DFT results

PH2* on the Mo/N-terminated β-Mo2N(001) surface was studied in rev-vdW-DF2 (remark: some starts fell apart, so it may be short-lived), where its smallest bond length between P of the adsorbate and Mo of the surface equals 2.50 Å and its adsorbate P–H bond length equals 1.43 Å.
Within rev-vdW-DF2, the reaction 2 TiSi(s) + SiH2I2(g) → 3/2 TiSi2(s) + 1/2 TiI4(g) + H2(g) (remark: this method missed its lab check, putting depositions too far uphill) is found to have an electronic reaction energy ΔE_r of -0.52 eV, a reaction free energy at 200 °C with each gas at 1 bar of -0.76 eV, a reaction free energy at 300 °C with each gas at 1 bar of -0.81 eV and a reaction free energy at 400 °C with each gas at 1 bar of -0.85 eV.
An O atom (of a hydroxyl; neighbours In at 2.14 Å (which has 6 O), In at 2.45 Å (6 O); H at 0.970 Å; 0.97 Å from the defect) at interstitial H (charge -1; as a hydroxyl; nearest metals Zn at 2.5 Å, In at 2.7 Å, Ga at 2.9 Å, In at 3.0 Å and In at 3.0 Å) in amorphous InGaZnO4 cooled from the melt at 270 K/ps was studied in HSE06 ΔSCF on r2SCAN geometries (remark: a learned potential made the glass; it may ionize in a larger cell; metals trap two of the electrons, and in HSE06 such forms are almost never as stable as charge +1; without the cell's charged background, about 0.2 eV higher per unit of positive charge), where its O 1s core-level binding energy shift relative to the O average in the defect-free film equals 0.44 eV.
Within optB88-vdW//rev-vdW-DF2, HCl adsorbed on the (111) face of NiSi terminated by both nickel and silicon and already bearing 2.6 silicon adatoms per square nanometer (1.16 nm² cell) (remark: the same calculation in rev-vdW-DF2 missed its lab check on clean surfaces) is found to have an adsorption energy, with more negative values meaning stronger binding of -0.29 eV and an adsorption energy penalty vs. the clean surface (positive = weaker binding) of 0.02 eV.
Ru substituting for Ir at the Σ5 (310)[001] symmetric tilt grain boundary in CsCl-type IrAl (one solute atom per 0.85 nm²) was studied in DFT-r2SCAN (remark: not checked against measurements), where its Δ(2γ_int) per solute atom in the Rice-Wang model, solute at its most stable site on either fracture surface (negative = embrittling) equals 0.48 eV, its solute-induced change in work of separation, with the solute at its most stable site on either fracture surface equals 0.09 J m⁻² and its fracture-surface segregation energy, lowest over the sites of both surfaces, relative to substitutional solute in bulk IrAl (negative = attractive) equals 0.78 eV.
aqueous P2O7⁴⁻ (singlet; ligand, in any protonation state: pyrophosphate) was studied in B3LYP-D4/C-PCM with no outer waters, where its zero-point energy equals 72.6 kJ mol⁻¹.
Within PBEsol on rescaled r2SCAN geometries (VASP), substitutional As on the Ru site at the (111) intrinsic stacking fault in cubic Ru (space group Fm-3m, no. 225) (relative to its site in the bulk) (remark: not checked against measurements; the reference site may not be converged) is found to have a site energy at 1.1 Å from the fault center (hexagonal stacking) of 0.499 eV, a site energy at 3.2 Å from the fault center (cubic stacking) of 0.181 eV and a site energy at 5.4 Å from the fault center (cubic stacking) of -0.033 eV.
Within r2SCAN+rVV10, a tetragonal PbTiO3(001) film (space group P4mm) between two short-circuited SrO-terminated SrRuO3(001) electrodes (17 cation planes thick, ending in TiO2, cubic perovskite SrRuO3 strained to fit the film, abrupt single-domain model, with Sn in place of all the outermost cations at its top interface, polarized away from the top interface) (remark: not checked against measurements; sensitive to spin; carriers spilled into the film in r2SCAN+rVV10, so barriers and fields reflect a pinned band edge, not the interface; sensitive to spin in the reference capacitor; carriers spilled into the film in r2SCAN+rVV10, so barriers and fields reflect a pinned band edge, not the interface in the reference capacitor) is found to have an n-type Schottky barrier shift at the top interface with respect to the stoichiometric case of -0.20 eV.
Within DFT (LDA), NaCl-type AlN with 12.5% Zn and 12.5% Zr substitution on the cation sublattice (stress-free, one quasi-random Al36Zn6Zr6N48 cell) (remark: the same calculation in r2SCAN+rVV10 missed its lab check) is found to have an energy referenced to the wurtzite polymorph of 178.5 meV per formula unit.
The reaction H(surface) + 1/2 Cl2(g) → Cl(surface) + 1/2 H2(g) on Si(100)-(2×1), with one H on each dimer atom, after replacing 0.8 H per nm² by Cl (1.18 nm² cell) was studied in r2SCAN+rVV10 (remark: this method missed its lab check on metals), where its coverage-averaged reaction energy, 0 → this coverage equals -1.81 eV.
Within PBE0-D3(BJ)//ωB97X-D3(BJ), the gas-phase dissociative ionization e⁻ + Hf(vinyl)Cl3 → Hf(vinyl)Cl2 + Cl⁺ + 2 e⁻ (remark: not checked against measurements) is found to have a thermodynamic threshold energy at 0 K of 18.18 eV.
Within r2SCAN+rVV10, the reaction BH3(g) + H* → BH2* + H2(g) (exchange with a surface group; the two bonds swap partners) at a surface Si atom on H-terminated Si0.5Ge0.5(001)-(2×1), pseudomorphically strained to Si (−2.0%) (2.36 nm² cell) (remark: not checked against measurements; one random arrangement of the alloy; other bonds change too) is found to have a ΔE‡ (from an intermediate) of 0.72 eV, a transition state energy with respect to the isolated reactants of -0.12 eV, a reverse reaction barrier relative to the adsorbed product state of 0.03 eV and an energetic span of the reaction path, desorption included (largest rise from any state to a later one) of 0.73 eV.
The reaction Ru(tmm)(CO)3 → Ru(CO)3* + tmm* (Ru(tmm)(CO)3 = tricarbonyl(trimethylenemethane)ruthenium) on bare W(110) (1.13 nm² cell) was studied in RPBE//r2SCAN+rVV10 (remark: r2SCAN+rVV10 missed its lab check on barriers; a higher saddle may lie on the way; the adsorbed molecule has a nearly broken bond), where its surface reaction barrier starting from the adsorbed state equals 0.90 eV.
Sn_i in a-SiN:H ([H] = 20 at.%) (charge +2, Fermi level at mid-gap, mean over cells' lowest sites) was studied in DFT-r2SCAN (remark: not checked against measurements; the glass is a bond-switching model; the guest binds to a flaw of the glass in some cells), where its solution energy with bulk tin as the reference state equals 2.85 eV and its solution energy relative to a free Sn atom equals -0.28 eV.
Within PBE0-D3(BJ)//ωB97X-D3(BJ), gaseous disilazane is found to have a vertical ionization energy of 9.50 eV and an adiabatic ionization energy of 9.09 eV.
Within harmonic transition-state theory on optB88-vdW//rev-vdW-DF2, the CNCO* fragmentation step giving CN* + CO* on an Co(0001) slab (remark: the same calculation in rev-vdW-DF2 missed its lab check on barriers) is found to have a log10 of the forward rate constant in s⁻¹ at 200 °C of 8.6, a log10 of the forward rate constant in s⁻¹ at 300 °C of 9.2, a log10 of the forward rate constant in s⁻¹ at 400 °C of 9.7 and a base-10 logarithm of the per-site reverse rate constant in s⁻¹ at 300 °C and unit coverages of -0.6.